formula	symmetry	system	functional	work function [eV]
Fe$_3$Al$_2$Si$_4$	Cmcm	(113) facet, non-spin-polarized	r²SCAN	4.57